Task: estimate the hybrid DFT (HSE06) result for a Hg_Zn center in Ca5ZnO6 [No. 12] (sublattice concentration 1/4).
Answer: substitution energy 2.06 eV